DFT results

At the DFT-r2SCAN level, TiTaSn (I4/mmm) shows a reflectance dip wavelength of 440 nm and a reflectivity at the dip of 42 %.